KAlH2 (Cmcm) by DFT (PBEsol) → frequency of the lowest Γ-point optical mode (negative values denote imaginary frequencies) 100.9 1/cm
In5P2As3 (No. 119) by vdW-DF2 → cell volume per atom 30.8 Å3/atom
WNiO4 (No. 13), (001) in-plane biaxial strain of +2%, no out-of-plane cell relaxation by PBEsol+DMFT (remark: not the ground state) → max. long-lived d moment (PM state) 1.872 Bohr magnetons, largest instantaneous d-shell magnetic moment 1.910 Bohr magnetons
LiCu3 (Pmm2), on the lattice of PdCu3 by hybrid DFT (HSE06) (remark: doubtful) → average v_F 9.274 10⁵ m/s
Al2CsKSi2 (No. 99) by PBEsol+D3 → average DOS within approximately ±0.2 eV of the Fermi level 0.120 states/eV per atom
BiLi2Rb2Cs2Sb (No. 6) by r²SCAN+D3(BJ)-ATM → frequency of the highest optical mode at Γ in the computed cell 442.7 1/cm, ΔE_mix vs. P21/m CsRbLiSb and P21/m CsRbLiBi 0.187 meV atom⁻¹
ZnLiPO4 (No. 82) by optB88-vdW+U → calculated electronic band gap 4.78 eV
Bi3AsS2Se4 (No. 8) by MACE-MPA-0+D3(BJ) (machine-learned potential) → ΔH_f -0.38 eV per atom
Sr2BN2Cl (No. 166), fixed Sr2BN2Br cell by M05 → calculated electronic band gap 4.73 eV
In3PAsSb (No. 8) by DFT (PBEsol) (remark: without LO-TO splitting) → ω_max(Γ) 303 1/cm
Ta4CP2N (P-3m1), on the lattice of V4CP2N by HSE12 → average DOS within approximately ±0.2 eV of the Fermi level 0.283 states/eV per atom
NbRb2CsSe3Te (No. 8) by hybrid DFT (HSE06) → min. Rb–1NN distance 3.406 angstrom, distance from Rb to its farthest first-shell neighbor 3.785 angstrom